Simulation summary

formula; case; functional; remark; result
SrMg₂N₂(10-11) covered by ScAl₃(100); -; r2SCAN+rVV10; this method failed a lab check: work of separation; work of separation 0.97 J/m²
nickel substitution for tungsten at the WSi₂(110)/Si(111) interface; incorporated dose: 0.49x10^14 at/cm2; r2SCAN meta-GGA; "another sort of site lies lower; the contact is strongly strained; an idealized interface; this method failed its lab check"; segregation energy (from the interior of WSi2) -0.96 eV
YZn(100) covered by TmIn₃(100); -; r2SCAN+rVV10; -; "work of separation 2.41 J/m²; shortest distance across 3.06 Å; contact potential 1.12 eV"
InGaSb₂(100) [zincblende (110)] covered by WTe₂(001); -; r2SCAN+rVV10; this method failed a lab check: work of separation; work of separation 0.31 J/m²
Tl(0001) on TaN(001) (rock salt structure); -; r2SCAN+rVV10; -; "contact angle 0 degrees; spacing 2.74 Å"
largely disordered AlY electrode on a-Al₂O₃, with 7 interfacial O atoms per nm²; -; r2SCAN meta-GGA; a learned potential made the glass; work function of the parted electrode 3.123 eV
Mo3Si on Si(001), with segregated B; -; r2SCAN meta-GGA; -; interface energy 1.38 J/m²
I4/mmm Ba2ZrS4(001) on Fm-3m PbSe(100); -; r2SCAN+rVV10; -; "work of separation 0.48 J/m²; shortest distance across 3.03 Å; interface dipole -1.03 eV"
Gd₅Si₃–4H-SiC(0001) interface; -; r2SCAN meta-GGA; -; interface energy 1.51 J/m²
cubic ZnS(110) covered by SrMg₂As₂(0001); -; r2SCAN+rVV10; -; "work of separation 0.79 J/m²; shortest distance across 2.41 Å; interface dipole -1.53 eV"
F-43m ZnSe(110) on I-42d ZnGeAs2(110); -; r2SCAN+rVV10 with dielectric-dependent hybrid r2SCAN band edges; not checked against measurements; "valence offset (film less substrate) -1.22 eV; conduction offset (film less substrate) 0.55 eV"
I-42d SiO2(100) on P-6m2 WC(11-20); -; r2SCAN+rVV10; "an idealized interface; this method failed its lab check"; "inverse interface capacitance with relaxed ions -1.9 m²/F; added equivalent oxide thickness with relaxed ions -0.6 Å"